- α-Nb₂C (space group Pnma), neutral carbon monovacancy, 24-atom cell, C-rich: DFT-PBE (remark: doubtful: it includes the strain energy of another functional's geometry) energy of formation 2.7 eV
- tetragonal LiSc₂Ga₂ (space group P4/mbm): DFT-PBE V/N 19 A^3/atom
- monoclinic ordered Sb₂Se₁.₅Te₁.₅ (space group Cm), two-dimensional (2D) nanosheet, 1 layer: HSE06@PBE (remark: doubtful) valence band maximum below the vacuum level 5.1 eV
- monoclinic ZnPS₃ (space group C2/m), two-dimensional (2D) nanosheet, 2 layers: HSE06@PBE valence band maximum below the vacuum level 6.7 eV
- trigonal ZrSnS₂Se₂ (space group P3m1), arsenic dopant on a sulfur site (next to 3 Sn), 1 in 8: DFT (LDA) (remark: doubtful: it includes the strain energy of another functional's geometry) substitution energy E_sub 1.8 eV
- beta-Li₃PO₄, neutral lithium interstitial, 32-atom cell: DFT-PBE maximum host-atom displacement 1.540 Å
- (001)-oriented monoclinic PbSeO₃ surface (space group P2₁/m), 6.4 Å film: HSE06@PBE theoretical bandgap energy 5.0 eV; vs measured: bulk PbSeO3 (P21/m): band gap 3.17 eV
- (11-20)-oriented rhombohedral NaHFCl surface (space group R3m), 10.2 Å film: DFT-r2SCAN E_vac − E_CBM 1.6 eV
- YPd2Sb2 (space group P4/nmm): DFT-PBE DOS near EF (about ±0.2 eV) 0.514 states/eV per atom
- (11-20)-oriented trigonal PtSeTe surface (space group P3m1), 7.9 Å film: DFT-PBEsol DOS near EF (about ±0.2 eV) 0.667 states/eV per atom
- Al3In2GaTe2Se4, sheet: HSE06@PBE (remark: doubtful) E_vac − E_CBM 3.6 eV
- (010)-oriented orthorhombic In₃P₂As surface (space group Imm2), 12.8 Å film: DFT-PBE average distance from each atom to its closest neighbor 2.576 Å, film thickness measured between the outermost atomic centers 11.13 Å, minimum nearest-neighbour distance 2.547 Å
- (001)-oriented tetragonal Fe₂CoO₃ surface (space group I4/mmm), 6.3 Å film: DFT-PBEsol WF 3.8 eV
- trigonal LuF₃ (space group P-3c1), neutral lutetium monovacancy, 24-atom cell: DFT-PBE (remark: doubtful) theoretical widest DOS gap near the Fermi level EF 7.879 eV
- (010)-oriented orthorhombic NiSi surface (space group Pmmn), 9.8 Å film: MACE-MPA-0 (machine-learned potential) (remark: doubtful) surface energy 1.7 J m-2
- GeAlAsSe (space group P4/mmm), (110) surface, 10.9 Å film: optB88-vdW WF 4.4 eV
- orthorhombic Ru₂RhCoAl₄ (space group Cmmm): PW91 DOS near EF (about ±0.4 eV) 0.475 states/eV per atom
- cubic Ba₂TiSnO₆ (space group Fm-3m): PET-OMAD-S+D3(BJ) (machine-learned potential) bulk elastic modulus 166 GPa
- monoclinic In₂Al₈P₅Sb₅ (space group Cm): DFT-r2SCAN average bond length from Sb to its 4 closest atoms 2.667 Å
- (10-10)-oriented anti-NiAs-type RhB surface, 8.7 Å film: DFT-PBEsol average distance from each atom to its closest neighbor 2.081 Å, film thickness measured between the outermost atomic centers 7.585 Å, minimum nearest-neighbour distance 1.957 Å
- (100)-oriented tetragonal SnPbSeTe surface (space group P4/nmm), 4.4 Å film: DFT-HSE06 valence band maximum below the vacuum level 4.9 eV
- (010)-oriented orthorhombic PdS₂ surface, 5.6 Å film: r²SCAN+rVV10 valence band maximum below the vacuum level 5.7 eV
- rhombohedral ordered SnS₁.₂₅Se₀.₇₅ (space group R3m): DFT-PBE VRH shear modulus G 22.03 GPa, VRH-averaged elastic modulus E 54.44 GPa, single-crystal elastic constant C11 69.02 GPa, single-crystal elastic constant C12 20.48 GPa
- (010)-oriented monoclinic CoFe surface (space group P2₁/m), 4.0 Å film: DFT-PBEsol WF 4.7 eV
- monoclinic WTiO₄ (space group P2₁/c): DFT-PBEsol V/N 11 A^3/atom
- TiTaSi4 (space group F222): DFT-PBE V/N 14 A^3/atom
- cubic ordered PbTe₀.₇₅S₀.₂₅ (space group Pm-3m): DFT-PBE Γ-point frequency of the computational cell's topmost phonon branch 84.24 cm-1
- monoclinic Ta₂NbMoC₃ (space group Pm): PET-OMat-S (machine-learned potential) heat of formation -0.4 eV per atom
- Ni2Cu3 (space group C2/m), (001) surface, 15.9 Å film: PW91 WF 4.5 eV
- orthorhombic CaF₂ (space group Pmc2₁): DFT-r2SCAN theoretical bandgap energy 7.0 eV; vs measured: CaF2 (Fm-3m): band gap 12.1 eV (bulk)
- CoNiSi4 (space group P4/mmm), Mn substituting for Co, 1 in 4: DFT (LDA) (remark: doubtful: it includes the strain energy of another functional's geometry) substitution energy E_sub 1.2 eV
- orthorhombic MnCrAl₂O₄Cl₄ (space group Fmm2), two-dimensional (2D) nanosheet, 1 layer: DFT-HSE06 largest on-site spin moment 3.371 μ_B